{"formula": "Ta2O5", "sg": "C2/m", "case": "+2.4% uniaxial strain along [001], other dimensions held", "xc": "DFT-PBEsol", "electron band mass [m₀]": 0.72}
{"formula": "Br6LaNaPb", "sg": "P3", "xc": "evGW0@r2SCAN", "calculated energy band gap [eV]": 5.67}
{"formula": "Ta2Mo5", "sg": "C2/m", "case": "on the lattice of V2Mo5", "xc": "DFT (r2SCAN)", "avg. NN distance rNN [Å]": 2.663, "mean distance d_avg of the 8 nearest atoms from the Ta site [Å]": 2.702}
{"formula": "CsK2Cu3C6", "sg": "C2/m", "xc": "MACE-MPA-0 (machine-learned potential)", "Hill shear modulus [GPa]": 15.94, "aggregate Young's modulus Y (VRH) [GPa]": 41.72, "polycrystalline Poisson's ratio ν (Hill average)": 0.309, "speed of sound (longitudinal, polycrystalline) [km/s]": 4.626, "isotropic aggregate VS [km/s]": 2.433, "Debye temperature (elastic) [K]": 279.5}
{"formula": "FeRh3", "sg": "P63/mmc", "xc": "DFT (r2SCAN)", "remark": "not the ground state", "density of states N(E) averaged over approximately EF ± 0.2 eV [states/eV per atom]": 1.039, "spin polarization near the Fermi level [%]": -7.16, "max. atomic spin moment ms [μ_B]": 3.412}
{"formula": "Al3CN2Ti9", "sg": "P-3m1", "xc": "DFT (r2SCAN)", "density of states N(E) averaged over approximately EF ± 0.4 eV [states/eV per atom]": 0.857}
{"formula": "PtCu", "sg": "Pm-3m", "xc": "mBEEF", "V/N [Å³ per atom]": 13.0}
{"formula": "AgAu8Si2", "sg": "C2/m", "xc": "DFT (r2SCAN)", "density of states N(E) averaged over approximately EF ± 0.4 eV [states/eV per atom]": 0.273}